amorphous SiO2 with one OH group to six Si (modelled as Si36O75H6), one He atom, at one cell's lowest site, centred 3.04 Å from the nearest atom of the undisturbed glass, closest contact He to O 3.05 Å / rev-vdW-DF2 on r²SCAN+rVV10 geometries (remark: not checked against measurements; the glass is a bond-switching model) / solution energy (from the free gas, negative if bound): -0.06 eV
cubic Al₃Sc [Pm3̄m], iodine interstitial (Iᵢ), most stable site, I takes a site of Al and pushes that atom out, I next to 10 Al and 4 Sc, host Al displaced off the lattice sites, I taken from HI with release of H2 / RPBE on rescaled r²SCAN geometries (remark: not checked against measurements; the small cell strains the interstitial, raising its energy) / solution energy (without zero-point energy): 5.44 eV / solution energy (with zero-point energy from r2SCAN): 5.46 eV
cubic Co [Fm3̄m], oxygen interstitial (Oᵢ), FM state, most stable position, O 6-fold coordinated to Co, O chemical potential from O₂(g) / RPBE (remark: this method missed its lab check on heats of solution) / solution energy (without zero-point energy): 0.16 eV / solution energy (with zero-point energy): 0.19 eV
cubic Ir [Fm3̄m], fluorine interstitial (Fᵢ), energetically favored site, fluorine surrounded by 4 Ir, supplied by HF decomposition giving off H₂ / RPBE on rescaled r²SCAN geometries (remark: not checked against measurements) / solution energy (without zero-point energy): 7.20 eV / solution energy (with zero-point energy from r2SCAN): 7.18 eV
Li-atom interstitial in amorphous SiCN:H film material with hydrogen concentration of 39 at.%, charge state 0, ground-state site in each structural model, averaged over models / PBEsol on r²SCAN geometries (remark: not checked against measurements; the glass is a bond-switching model; charge or spin leaves the guest in some cells; the glass settled further in some cells) / solution energy (against bulk Li): 0.34 eV / solution energy (against a free Li atom): -1.34 eV
OSG (SiCOH) with a Si-CH₂-Si to Si-O-Si ratio of 1:3 (Si₃₂C₁₆O₄₈H₃₂ cell), one HF molecule, most favorable site in one cell, center to nearest glass atom 2.26 Å before insertion, shortest contact after insertion 1.65 Å for H–O / rev-vdW-DF2 on r²SCAN+rVV10 geometries (remark: not checked against measurements; the glass is a bond-switching model) / solution energy (from the free gas, negative if bound): -0.56 eV
porous organosilicate glass (SiCOH) with a CH3:Si ratio of 2:3 (Si₂₇C₁₈O₄₅H₅₄ model), one HCl molecule, most favorable site in one cell, center to nearest glass atom 3.08 Å before insertion, shortest contact after insertion 1.89 Å for H–O / r²SCAN on r²SCAN+rVV10 geometries (remark: not checked against measurements; the glass is a bond-switching model) / solution energy (from the free gas, negative if bound): -0.25 eV
an extra Ge atom in hydrogenated amorphous silicon nitride (SiN:H) with 20% H, charge 0, mean over cells' lowest sites / r²SCAN+rVV10 on r²SCAN geometries (remark: not checked against measurements; the glass is a bond-switching model; the guest binds to a flaw of the glass in some cells) / solution energy (against bulk Ge): 1.24 eV / solution energy (against a free Ge atom): -2.82 eV